First-principles data

compound, system, theory, remark, result
the reaction Ru(Me-amd)2(CO)2(g) + 2 SiH3Cl(g) → RuSi(s) + 2 CH3NCCH2(g) + SiCl2(g) + 2 HCN(g) + 2 CO(g) + 6 H2(g), "Me-amd: N,N'-dimethylacetamidinate", CCSD(T) with measured sublimation enthalpies and rev-vdW-DF2's formation energy of the solid, -, reaction enthalpy at 298 K 7.07 eV
second intermediate in the aqueous cleavage of the Zr-N bond of Zr(OH)3-NHZr(OH)3 (a cluster model of the oxidised surface of a nitride of Zr) by HF2⁻, "3 further explicit waters, etchant at 1 mol/L, a path on which the metal first binds the new group; at this point: with the bond whole and a new group other than water on the metal", B3LYP-D4/C-PCM, -, Zr-N distance (bond to the leaving group) 2.293 Å
reaction Ru(EtCp)(dmpd)(g) + 4 CH3CH(CH3)OH(g) → Ru(s) + 4 CH3C(CH3)O(g) + 7 C2H4(g), "dmpd: 2,4-dimethylpentadienyl", rev-vdW-DF2, "this method missed its lab check, putting depositions too far uphill", electronic reaction energy 5.29 eV; reaction free energy with each gas at 1 bar (200 °C) -0.56 eV; reaction free energy with each gas at 1 bar (300 °C) -1.63 eV; reaction free energy with each gas at 1 bar (400 °C) -2.69 eV
the gas-phase dissociation CdS → Cd + S, -, B2GP-PLYP-D3(BJ)//ωB97X-D3(BJ), not checked against measurements, bond dissociation energy at 0 K 0.99 eV